Calculations on the 197Au Mössbauer spectrum of Pd₄AuAl intermetallic (Cmmm, orthorhombic) with DFT-r2SCAN yield an Au quadrupole splitting of -1.08 mm/s, an EFG Vzz (Au) of -10.2 ×10²¹ V/m² and a quadrupole asymmetry parameter for gold of 0.07. Calculations on Ca₂Co₂RhIr₂B₄ (Fmmm, orthorhombic) with DFT-r2SCAN yield a quadrupole asymmetry parameter for rhodium of 0.30, an EFG Vzz (Ir) of 38.6 ×10²¹ V/m² and a quadrupole asymmetry parameter for iridium of 0.38. With DFT-r2SCAN, we obtain for Hf2RhAu (C2/m) an EFG Vzz (Au) of 32.1 ×10²¹ V/m², a quadrupole asymmetry parameter for gold of 0.38, an absolute value of eQV_zz/h at the gold nucleus of 425 MHz and a max. NQR freq. (Au) of 218 MHz. With r2SCAN with HSE06 band edges, we obtain for a Ni-on-Co substitution in CaFe2O4-type CaCo₂O₄ (Wyckoff 4c, x = 0.06, y = 0.25, z = 0.39, in the chemical potential limit that most favors the defect) a defect formation enthalpy with the Fermi energy at midgap of 0.37 eV. Calculations on C₂₆H₂₀N₂S₆ (P1̄, triclinic) with r2SCAN+rVV10 shifted to the HSE06 gap yield a calculated offset of the absorption onset above the band gap of 0.17 eV. With DFT-r2SCAN, we obtain for the cesium thallium fluoride Cs₂TlF₆ (Fm3̄m, cubic) a mean Tl spin moment together with the spin it induces in its surroundings of 0.15 μ_B. Calculations on a Ba-on-Bi antisite in monoclinic Ba₂BiTaO₆ (Δμ at the growth limit of lowest defect ΔHf) with r2SCAN with HSE06 band edges (remark: The perfect crystal gains by a distortion that a defect or a carrier set off in another calculation, so it is probably unstable at 0 K, and these numbers are for the undistorted form) yield a defect formation enthalpy with the Fermi energy at midgap of -0.54 eV. Calculations on the 193Ir Mössbauer spectrum of platinum iridium telluride PtIr₂Te₆ (C2/m, monoclinic) with r2SCAN+rVV10 yield an Ir quadrupole splitting of -1.45 mm/s, an EFG Vzz (Ir) of -9.23 ×10²¹ V/m² and a quadrupole asymmetry parameter for iridium of 0.31. Calculations on the potassium cobalt oxide K₃CoO₂ (Pnma, orthorhombic) with DFT-r2SCAN yield a mean atoms-in-molecules (AIM) charge on K of 0.78 e, a mean atoms-in-molecules (AIM) charge on Co of 0.30 e and a mean atoms-in-molecules (AIM) charge on O of -1.33 e. With r2SCAN + spin-orbit coupling, we obtain for FeIrPd intermetallic (P4/nmm, tetragonal) an orbital magnetic moment of iridium with spins along c of -0.010 μ_B, a Fe orbital moment for magnetization along [1 1̄ 0] of 0.082 μ_B and an Ir orbital moment for magnetization along [1 1̄ 0] of 0.015 μ_B. Calculations on Ca₅SbP₂ (I4/mcm, tetragonal) with r2SCAN+rVV10 yield an E_form of -1.29 eV atom⁻¹. Calculations on CaCu5-type LaCo₅ (P6/mmm, hexagonal) with DFT-r2SCAN yield a Fermi-level density of states of 0.77 per eV per atom. Calculations on Y₃Zn₂In intermetallic (P4/mmm, tetragonal) with DFT-r2SCAN yield a magnetization M of 0.00 Bohr magnetons per atom. With r2SCAN+rVV10, we obtain for a film of Ba₃SiO₅(110) on RuP₂(010) a work of separation of 0.72 J/m2 and an interfacial dipole energy of -4.52 eV. Calculations on the cesium bismuth mercury bromide CsBiHg₂Br₈ (P1̄, triclinic) with r2SCAN+rVV10 yield an EFG Vzz (Hg) of -31.6 ×10²¹ V/m², a quadrupole asymmetry parameter for mercury of 0.44, an absolute value of eQV_zz/h at the mercury nucleus of 296 MHz and a max. NQR freq. (Hg) of 152 MHz. With r2SCAN+rVV10 with HSE06 band edges, we obtain for a Mn-on-Cd substitution in Cd₈Te₇Se (F4̄3m, cubic) (Wyck. 16e, frac. coords 0.13 0.13 0.13, defect's lowest-energy growth limit) a defect formation enthalpy with the Fermi energy at midgap of 0.35 eV.